Calculated properties

Ir3Ni5Si8 (iridium nickel silicide) [Cm], ruthenium incorporated on the iridium sublattice (Ru_{Ir}) (6-fold site), site fraction 1/6
functional: DFT-r2SCAN
energy of substitution: 0.33 eV

Cu2SiS3 [Imm2]
functional: HISS
conduction-band effective mass: 0.41 m₀

Sc2SiSe [Cmcm], (110) surface, 7.6 Å film
functional: DFT (LDA)
E_vac − E_F: 3.07 eV

Cs3RbOBr2 [Immm]
functional: DFT-r2SCAN
average volume per atom: 41.4 Å³ per atom

Na2Cu2ZrS4 (sodium copper zirconium sulfide) [C2/m], (010) surface plane, slab thickness = 3.7 Å
functional: AM05
remark: doubtful: it includes the strain energy of another functional's geometry
surface energy: 0.43 J/m^2

TaNb2Ru3GeSi2 [Amm2]
functional: AM05
remark: doubtful: it includes the strain energy of another functional's geometry
mixing energy relative to Ta3Ru3GeSi2 and Nb3Ru3GeSi2 in the P-62m structure: -0.867 meV atom⁻¹

MnAu8Cu2 [C2/m], (110) surface, 7.7 Å film
functional: DFT-PBEsol
D(E) averaged from about 0.2 eV below to about 0.2 eV above E_F: 0.377 states/eV per atom
spin polarization near the Fermi level: -9.67 %

Hf-Fe-Pd-Al compound HfFePdAl [I-4m2], neutral palladium-on-hafnium antisite defect (Pd_{Hf}), supercell size: 32 atoms, reference: pure elements
functional: DFT-PBEsol
E_f: 1.02 eV

Pb3Zn2S2Te3(010) surface [Cm], slab thickness = 6.1 Å
functional: DFT-HSE06
EA: 4.48 eV

Sc5Se4S [I4/m], neutral S-on-Se antisite, 30-atom cell, from the pure elements
functional: PET-MAD-S 1.6 (machine-learned potential)
E_f: -0.63 eV

La-Pt-Ga compound LaPt4Ga6 [P-6m2]
functional: DFT-r2SCAN
compression modulus: 144 GPa

ZrTaC2 [P4/nmm]
functional: DFT-r2SCAN
lattice parameter a: 3.240 Å
c-axis lattice parameter: 9.154 Å
mass density: 10.24 g/cm³
average distance from each atom to its closest neighbor: 2.224 Å
minimum atomic pair distance r_min: 2.182 Å

Sr2UCoO6 (strontium uranium cobalt oxide) [Fm-3m]
functional: DFT-HSE06
maximum site-projected spin moment: 2.631 μ_B

BaPtZn [P63/mmc], (11-20) surface, 4.4 Å film
functional: DFT-r2SCAN
remark: doubtful
D(E) averaged from about 0.2 eV below to about 0.2 eV above E_F: 0.510 states/eV per atom

Ca2PF [Pmmn]
functional: HSE12
calculated E_g: 2.20 eV

Ba2CaRuO6 [I4/m], F substituting for O (site 2 of 2), 1 in 18
functional: DFT-HSE06
remark: not the ground state
D(E) averaged from about 0.4 eV below to about 0.4 eV above E_F: 0.034 states/eV per atom
spin polarization near the Fermi level: 98.32 %
total spin moment per cell: 7 μ_B
maximum site-projected spin moment: 1.684 μ_B